Simulation summary

crystal; symmetry; case; theory; remark; result
Co4Fe4NiPt; P4mm; Mo(Fe) center (site 1 of 4), substitution level 1/16; r2SCAN+rVV10; -; "density of electronic states g(E) within roughly 0.4 eV on either side of the Fermi level 0.509 states/eV per atom; electron spin polarization in an energy window around EF -33.63 %; largest local spin magnetic moment μ_spin 3.144 Bohr magnetons"
CsI4RbTl2; P2/m; Pb(Tl) center (site 1 of 2), substitution level 1/8; optB86b-vdW; -; "computed width of the largest electronic gap close to EF 2.189 eV; computed electronic gap between occupied and empty levels 0.460 eV"
AuCu7; Fm-3m; neutral Au(Cu) center (next to 12 Cu), supercell size: 32 atoms, chemical potential limit: Cu-rich; PET-MAD-S 1.6 (machine-learned potential); -; formation energy E_f -0.36 eV
MgCd4SeTe4; Cm; P substituting for Te (site 3 of 4), 1 in 12; MACE-MPA-0 (machine-learned potential); -; substitution energy E_sub 0.95 eV
(100) HfMo2Nb6 surface; C2/m; film 9.8 angstroms in thickness; PET-OMat-S (machine-learned potential); -; surface energy 2.63 J/m2
Cd2O4Sn; Pbam; Cu(Sn) center, substitution level 1/4; r2SCAN+rVV10; -; "total spin magnetic moment of the cell 1 Bohr magnetons; largest local spin magnetic moment μ_spin 0.469 Bohr magnetons"
AuBaGe; P2_13; Al(Ge) center, substitution level 1/8; SevenNet-l3i5 (machine-learned potential); -; substitution energy E_sub 0.18 eV
CNb2; P-3m1; Sb(Nb) center, substitution level 1/18; PET-MAD-S 1.6 (machine-learned potential); -; substitution energy E_sub 3.53 eV
SnZnCrSe4; Imma; -; DFT-r2SCAN; -; "cell parameter a 7.703 Å; lattice constant b 7.718 Å; cell parameter along the c axis 10.98 Å"
Mo2Nb5Ti5; C2/m; vanadium dopant on a niobium site (next to 2 Mo, 4 Nb and 8 Ti), V doping level: 6.67%; DFT-HSE06; -; density of electronic states g(E) within roughly 0.4 eV on either side of the Fermi level 0.971 states/eV per atom
TiCu2Al; Fm-3m; V substituting for Ti, 12.5% V; DFT-r2SCAN; -; "cell parameter a 5.975 Å; ⟨d⟩ from the doped site to its 8 NNs 2.603 Å; change in cell volume per atom -0.253 %"
CuRu4Ti5; P4/m; -; DFT-r2SCAN; -; "cell parameter a 6.839 Å; cell parameter along the c axis 3.076 Å"
AuCu5Ga2; I4/mmm; -; DFT-r2SCAN; -; density of electronic states g(E) within roughly 0.4 eV on either side of the Fermi level 0.281 states/eV per atom
B6CaCr2; Immm; -; MACE-MPA-0 (machine-learned potential); -; "Voigt–Reuss–Hill shear modulus 151.2 GPa; Young's modulus (Voigt–Reuss–Hill average) 372.5 GPa; Poisson's ratio νH in the Hill approximation 0.231; speed of sound (longitudinal, polycrystalline) 10.14 km s⁻¹; polycrystalline transverse sound velocity 5.995 km s⁻¹; Debye temperature from elastic constants 945.0 K"
(10-10) NiPd5 surface; R32; film 5.4 angstroms in thickness; GAM; -; electron work function 4.71 eV
Al3As8In5; Cm; neutral V(In) center (site 2 of 5), relative to the pure elements, supercell of 32 atoms; DFT-HSE06; doubtful: it includes the strain energy of another functional's geometry; formation energy E_f 4.13 eV